DFT results

## Hf4InN (space group #10)
r²SCAN results
elongation of the Wulff shape: 1.01
flatness of the Wulff polyhedron: 1.38
fraction of the Wulff shape covered by the predominant {hkl} family: 31 %
mean surface energy of the equilibrium morphology: 1.626 J/m^2
nanoparticle formation energy (size 5 nm): -0.485 eV/atom
equilibrium crystal shape (ECS) sphericity Ψ: 0.90

## L10-ordered FeAu
r²SCAN results
elongation of the Wulff shape: 1.077
flatness of the Wulff polyhedron: 1
mean surface energy of the equilibrium morphology: 1.37 J/m^2
nanoparticle formation energy (size 5 nm): 0.274 eV/atom
equilibrium crystal shape (ECS) sphericity Ψ: 0.95

## Sr2FeO3 (space group #71)
r²SCAN results
elongation of the Wulff shape: 1.02
flatness of the Wulff polyhedron: 1.11
fraction of the Wulff shape covered by the predominant {hkl} family: 36 %
mean surface energy of the equilibrium morphology: 0.823 J/m^2
nanoparticle formation energy (size 5 nm): -2.390 eV/atom
equilibrium crystal shape (ECS) sphericity Ψ: 0.87

## Zr2ZnIn3 (space group #65)
r²SCAN results
elongation of the Wulff shape: 1.04
flatness of the Wulff polyhedron: 1.11
mean surface energy of the equilibrium morphology: 1.24 J/m^2
nanoparticle formation energy (size 5 nm): -0.186 eV/atom
equilibrium crystal shape (ECS) sphericity Ψ: 0.92

## MnPtAsO6 (space group P-31c)
r2SCAN+rVV10 results
elongation of the Wulff shape: 1
flatness of the Wulff polyhedron: 1.341
fraction of the Wulff shape covered by the predominant {hkl} family: 60 %
mean surface energy of the equilibrium morphology: 1.24 J/m^2
nanoparticle formation energy (size 5 nm): -1.215 eV/atom
equilibrium crystal shape (ECS) sphericity Ψ: 0.93

## Y2B3C2 (space group #65)
r²SCAN results
elongation of the Wulff shape: 1.5
flatness of the Wulff polyhedron: 1.137
fraction of the Wulff shape covered by the predominant {hkl} family: 68 %
mean surface energy of the equilibrium morphology: 1.47 J/m^2
nanoparticle formation energy (size 5 nm): -0.452 eV/atom
equilibrium crystal shape (ECS) sphericity Ψ: 0.86

## K2B2S7 (space group #15)
r2SCAN+rVV10 results
elongation of the Wulff shape: 2.07
flatness of the Wulff polyhedron: 1.11
fraction of the Wulff shape covered by the predominant {hkl} family: 55 %
mean surface energy of the equilibrium morphology: 0.296 J/m^2
nanoparticle formation energy (size 5 nm): -0.718 eV/atom
equilibrium crystal shape (ECS) sphericity Ψ: 0.85

## PbLa5Te4 (space group #87)
r2SCAN+rVV10 results
elongation of the Wulff shape: 1
flatness of the Wulff polyhedron: 1.001
mean surface energy of the equilibrium morphology: 0.64 J/m^2
nanoparticle formation energy (size 5 nm): -1.480 eV/atom
equilibrium crystal shape (ECS) sphericity Ψ: 0.82

## K2NiF4-type Sr2FeO4
r²SCAN results
elongation of the Wulff shape: 1
flatness of the Wulff polyhedron: 1.26
fraction of the Wulff shape covered by the predominant {hkl} family: 55 %
mean surface energy of the equilibrium morphology: 0.772 J/m^2
nanoparticle formation energy (size 5 nm): -2.436 eV/atom
equilibrium crystal shape (ECS) sphericity Ψ: 0.82

## Sn2O3 (space group #148)
r²SCAN results
elongation of the Wulff shape: 1
fraction of the Wulff shape covered by the predominant {hkl} family: 91 %

## NiCu5 (space group #65)
r²SCAN results
elongation of the Wulff shape: 1
flatness of the Wulff polyhedron: 1.06
mean surface energy of the equilibrium morphology: 1.771 J/m^2
nanoparticle formation energy (size 5 nm): 0.173 eV/atom
equilibrium crystal shape (ECS) sphericity Ψ: 0.93

## Zr6ON2 (space group #58)
r²SCAN results
elongation of the Wulff shape: 1.12
flatness of the Wulff polyhedron: 1.04
fraction of the Wulff shape covered by the predominant {hkl} family: 25 %
mean surface energy of the equilibrium morphology: 1.91 J/m^2
nanoparticle formation energy (size 5 nm): -1.306 eV/atom
equilibrium crystal shape (ECS) sphericity Ψ: 0.96

## Hf3PN (space group #63)
r²SCAN results
elongation of the Wulff shape: 1.21
flatness of the Wulff polyhedron: 1.028
fraction of the Wulff shape covered by the predominant {hkl} family: 55 %
mean surface energy of the equilibrium morphology: 1.87 J/m^2
nanoparticle formation energy (size 5 nm): -1.227 eV/atom
equilibrium crystal shape (ECS) sphericity Ψ: 0.89

## Hf5ZnSb3 (space group #193)
r²SCAN results
elongation of the Wulff shape: 1.19
flatness of the Wulff polyhedron: 1
fraction of the Wulff shape covered by the predominant {hkl} family: 55 %
mean surface energy of the equilibrium morphology: 1.318 J/m^2
nanoparticle formation energy (size 5 nm): -0.351 eV/atom
equilibrium crystal shape (ECS) sphericity Ψ: 0.93

## Cu4Sn7S16 (space group R3m)
r2SCAN+rVV10 results
elongation of the Wulff shape: 1
flatness of the Wulff polyhedron: 1.248
fraction of the Wulff shape covered by the predominant {hkl} family: 59 %
mean surface energy of the equilibrium morphology: 0.44 J/m^2
nanoparticle formation energy (size 5 nm): -0.404 eV/atom
equilibrium crystal shape (ECS) sphericity Ψ: 0.88

## Nb2Te3 (space group C2/m)
r2SCAN+rVV10 results
elongation of the Wulff shape: 1.02
flatness of the Wulff polyhedron: 2.75
fraction of the Wulff shape covered by the predominant {hkl} family: 55 %
mean surface energy of the equilibrium morphology: 0.46 J/m^2
nanoparticle formation energy (size 5 nm): -0.426 eV/atom
equilibrium crystal shape (ECS) sphericity Ψ: 0.76

## YSe2 (space group #12)
r²SCAN results
elongation of the Wulff shape: 1.23
flatness of the Wulff polyhedron: 1.09
fraction of the Wulff shape covered by the predominant {hkl} family: 52 %
mean surface energy of the equilibrium morphology: 0.443 J/m^2
nanoparticle formation energy (size 5 nm): -1.703 eV/atom
equilibrium crystal shape (ECS) sphericity Ψ: 0.84

## Sc3GeTe2 (space group Immm)
r2SCAN+rVV10 results
elongation of the Wulff shape: 1.16
flatness of the Wulff polyhedron: 1.091
fraction of the Wulff shape covered by the predominant {hkl} family: 36 %
mean surface energy of the equilibrium morphology: 0.73 J/m^2
nanoparticle formation energy (size 5 nm): -1.109 eV/atom
equilibrium crystal shape (ECS) sphericity Ψ: 0.84

## Ba3SiO5 (space group I4/mcm)
r²SCAN results
elongation of the Wulff shape: 1.054
flatness of the Wulff polyhedron: 1
fraction of the Wulff shape covered by the predominant {hkl} family: 54 %
mean surface energy of the equilibrium morphology: 0.79 J/m^2
nanoparticle formation energy (size 5 nm): -3.050 eV/atom
equilibrium crystal shape (ECS) sphericity Ψ: 0.93

## CdZn7Se8 (space group #216)
r2SCAN+rVV10 results
elongation of the Wulff shape: 1
flatness of the Wulff polyhedron: 1
fraction of the Wulff shape covered by the predominant {hkl} family: 97 %
mean surface energy of the equilibrium morphology: 0.536 J/m^2
nanoparticle formation energy (size 5 nm): -0.703 eV/atom
equilibrium crystal shape (ECS) sphericity Ψ: 0.91

## ScTiN (space group #62)
r²SCAN results
elongation of the Wulff shape: 1.02
flatness of the Wulff polyhedron: 1.133
fraction of the Wulff shape covered by the predominant {hkl} family: 27 %
mean surface energy of the equilibrium morphology: 1.75 J/m^2
nanoparticle formation energy (size 5 nm): -1.161 eV/atom
equilibrium crystal shape (ECS) sphericity Ψ: 0.94

## BaEuF5 (space group #15)
r²SCAN results
elongation of the Wulff shape: 1.11
flatness of the Wulff polyhedron: 1.15
fraction of the Wulff shape covered by the predominant {hkl} family: 23 %
mean surface energy of the equilibrium morphology: 0.537 J/m^2
nanoparticle formation energy (size 5 nm): -4.034 eV/atom
equilibrium crystal shape (ECS) sphericity Ψ: 0.92

## Zr4Co2Cd2In3 (space group #10)
r²SCAN results
elongation of the Wulff shape: 1.08
flatness of the Wulff polyhedron: 1.17
fraction of the Wulff shape covered by the predominant {hkl} family: 17 %
mean surface energy of the equilibrium morphology: 1.34 J/m^2
nanoparticle formation energy (size 5 nm): -0.098 eV/atom
equilibrium crystal shape (ECS) sphericity Ψ: 0.93

## Fe3Si (space group #225)
r²SCAN results
elongation of the Wulff shape: 1
flatness of the Wulff polyhedron: 1
mean surface energy of the equilibrium morphology: 2.218 J/m^2
nanoparticle formation energy (size 5 nm): -0.013 eV/atom
equilibrium crystal shape (ECS) sphericity Ψ: 0.97